DFT results

[r²SCAN] tetragonal scandium iron rhodium silicide (ScFeRhSi2) (space group I-4m2): partial DOS of Sc 3d states at EF per eV and Sc atom = 0.49, partial DOS of Fe 3d states at EF per eV and Fe atom = 0.96, partial DOS of Rh 4d states at EF per eV and Rh atom = 0.22, partial DOS of Si 3p states at EF per eV and Si atom = 0.12
[r²SCAN] monoclinic sodium strontium plutonium oxide (NaSr2PuO6) (space group P21/c): net spin moment = 0.10 μB per atom
[r2SCAN+rVV10] monoclinic Zn3PI3 (space group Pm): theoretical energy band gap = 2.54 eV
[r²SCAN] hexagonal potassium bismuth zinc oxide (KBiZn4O7) (space group P63mc): per-atom electron population of the occupied Zn(3d) states = 9.9, occupied Zn 3d band center relative to the valence band maximum = -4.37 eV, per-atom electron population of the occupied O(2p) states = 5.2, occupied O 2p band center relative to the valence band maximum = -2.44 eV
[r²SCAN] monoclinic CsLi2(SH)3 (space group P21/m): energy separation ΔE to the next valence band = 0.00 eV
[r²SCAN] hexagonal intermetallic LaGaAl (space group P-6m2): shear modulus G = 54.4 GPa, modulus of elasticity in tension = 129 GPa, Poisson's ratio ν = 0.19, ρ = 5.28 g cm⁻³, bulk modulus B = 67.3 GPa, universal anisotropy index A^U = 0.16
[r²SCAN] monoclinic intermetallic Hf2Zr3Co2 (space group C2/m): C46 = 0.2 GPa
[r2SCAN+U] orthorhombic strontium cobalt oxide (Sr2CoO4) (space group Cmce): mean atoms-in-molecules (AIM) charge on Sr = 1.60 e, mean atoms-in-molecules (AIM) charge on Co = 1.73 e, mean atoms-in-molecules (AIM) charge on O = -1.23 e